DFT results

* CsSrI₃ (space group Pm3̄m, no. 221): DFT-PBEsol ε_∞ (isotropic average) 3.277, directionally averaged long-wavelength refractive index 1.810, linear birefringence (e-ray index minus o-ray index) 0.000
* rock-salt KH: PBE+D3 ε_∞ (isotropic average) 2.737, directionally averaged long-wavelength refractive index 1.654, linear birefringence (e-ray index minus o-ray index) 0.000 [experiment: refractive index = 1.453 (cubic, at 589 nm)]